{"formula": "BeHgS2", "sg": "R3m", "case": "(11-20) surface, 5.6 Å film", "xc": "PBEsol", "surface energy [J/m2]": 0.27}
{"formula": "intermetallic Zr2Ag3(100) surface", "sg": "P4/nmm", "case": "slab thickness = 7.0 Å", "xc": "PBEsol", "surface energy [J/m2]": 1.83}
{"formula": "intermetallic MgY2Au(110) surface", "sg": "P4/mmm", "case": "slab thickness = 5.2 Å", "xc": "AM05", "remark": "doubtful: it includes the strain energy of another functional's geometry", "surface energy [J/m2]": 1.21}
{"formula": "IrPtGe2", "sg": "P21/m", "case": "(010) surface, 3.7 Å film", "xc": "HSE06", "remark": "doubtful: it includes the strain energy of another functional's geometry", "surface energy [J/m2]": 1.24}
{"formula": "gallium vanadium oxide GaVO4", "sg": "Cmcm", "case": "(110) slab, slab thickness = 13.8 Å", "xc": "CHGNet 0.3.0 (machine-learned potential)", "surface energy [J/m2]": 1.27}
{"formula": "Au1 Br4 Cl2 Cs2 Cu1(100) surface", "sg": "I4/mmm", "case": "slab thickness = 11.2 Å", "xc": "r2SCAN", "surface energy [J/m2]": 0.15}
{"formula": "intermetallic YScPd4Sn2(11-20) surface", "sg": "R-3m", "case": "slab thickness = 9.3 Å", "xc": "PBEsol", "surface energy [J/m2]": 1.23}
{"formula": "Se(111) surface", "sg": "Pm-3m", "case": "slab thickness = 16.1 Å", "xc": "r2SCAN+D3(BJ)-ATM", "surface energy [J/m2]": 0.56, "experiment": "Se (P3121): mean surface energy 0.291 J/m² (sessile drop)"}
{"formula": "iron fluoride FeF2", "sg": "C2/m", "case": "(110) slab, slab thickness = 6.5 Å", "xc": "r2SCAN", "remark": "not the ground state; doubtful: it includes the strain energy of another functional's geometry", "surface energy [J/m2]": 0.47}
{"formula": "intermetallic NiAu5(100) surface", "sg": "C2/m", "case": "slab thickness = 4.4 Å", "xc": "PET-OMat-S (machine-learned potential)", "remark": "doubtful: the cell's symmetry or starting geometry may have kept it from a lower structure", "surface energy [J/m2]": 0.97}
{"formula": "calcium copper arsenide CaCuAs", "sg": "P-62m", "case": "(10-10) slab, slab thickness = 5.8 Å", "xc": "r2SCAN+D4", "remark": "doubtful: it includes the strain energy of another functional's geometry", "surface energy [J/m2]": 1.20}
{"formula": "intermetallic BaCaPt(100) surface", "sg": "P4/nmm", "case": "slab thickness = 7.1 Å", "xc": "PBEsol", "surface energy [J/m2]": 0.51}